Calculated properties

Formula, Case, Method, Result
single Sb_Al defect in the first atomic layer of RuAl(110) (Al/Ru termination), -, rev-vdW-DF2, perpendicular height of antimony measured from the outermost atoms of the clean surface 0.38 Å; deviation of the antimony atom from the regular lattice position 0.38 Å; d_min(Sb–Ru) 2.66 Å; d_min(Sb–Al) 3.08 Å; partial charge on Sb from Bader analysis 0.21 e; Δr_max (host atoms) 0.07 Å
Sb substituting for one Sc atom at a depth of 4.8 Å in Sc-terminated ScSi(010), axis convention c < a < b, rev-vdW-DF2, perpendicular height of antimony measured from the outermost atoms of the clean surface -4.43 Å; deviation of the antimony atom from the regular lattice position 0.39 Å; d_min(Sb–Si) 2.66 Å; d_min(Sb–Sc) 3.23 Å; partial charge on Sb from Bader analysis -0.20 e; Δr_max (host atoms) 0.31 Å